Simulation summary

Within r²SCAN-D4//ωB97X-D3(BJ), the gas-phase dissociative electron attachment e⁻ + ZrCl3(OSiMe3) → ZrCl2(OSiMe3) + Cl⁻ (remark: not checked against measurements) is found to have a thermochemical threshold energy at 0 K of 1.49 eV. An O atom (bonded to 1 In and 3 Zn; 3.98 Å from the defect) at an O vacancy holding one H (charge -1; as H on metal; the missing O was bonded to 1 In and 3 Ga; nearest metals Ga at 1.8 Å, Ga at 2.2 Å, In at 2.2 Å, Ga at 2.4 Å and Ga at 3.0 Å) in a-InGaZnO (In:Ga:Zn = 1:3:2) was studied in r²SCAN (remark: not checked against measurements; a learned potential made the glass; metals trap two of the electrons, and in HSE06 such forms are almost never as stable as charge +1; includes a lasting rearrangement of the glass; without the cell's charged background, about 0.2 eV higher per unit of positive charge; with the core hole its sign may differ), where its initial-state O 1s binding-energy shift (relative to its element's mean in the defect-free film) equals -0.18 eV and its initial-state O 1s binding-energy shift (relative to the same atom without the defect) equals -0.02 eV.